- diamond (C), substitutional cobalt impurity (CoC), charge 0, spin 1/2, about C2v symmetry, nucleus: C with 4 C at 1.53 to 1.55 Å, 3.84 Å from the atom with the most spin, mean of 4 alike: r2SCAN on HSE06 geometries (remark: in a test radical the isotropic part was over 25% off the all-electron value) isotropic HFCC for ¹³C 8.97 MHz, b(¹³C) (where A∥ = a + 2b) 1.21 MHz
- 4H-SiC, titanium–nitrogen defect pair (Ti_Si–Nᵢ), 4H polytype, charge 0, spin 1/2, on the quasi-cubic site of Si, about Cs symmetry, nucleus: C with 4 Si at 1.85 to 1.90 Å, 3.93 Å from the atom with the most spin, mean of 2 alike: DD-PBE0 on HSE06 geometries isotropic HFCC for ¹³C 12.4 MHz, b(¹³C) (where A∥ = a + 2b) 2.77 MHz, net unpaired spin inside the atomic Voronoi polyhedron 0.025 electrons